Within r2SCAN ΔSCF, a Ta atom (bonded to 5 N at 2.22 to 2.28 Å; 1.8 Å from the defect's centre; 4.4 Å into the electrode from the electrode's outer plane) at an N vacancy (4.4 Å into the electrode from the electrode's outer plane) in a stack of amorphous Al2O3 sandwiched between TaN(001) electrodes with 4.8 additional O atoms/nm² (remark: atoms' shifts narrowly missed their lab check; one small model of the interface; the stack has a lower, rebuilt form) is found to have a Ta 4f binding energy relative to gas-phase TaF5 (solid referenced to the Fermi level, gas to the vacuum level) of -12.09 eV and a shift in the tantalum 4f binding energy from its average in the interior of the electrode in the structure without the defect of -0.35 eV.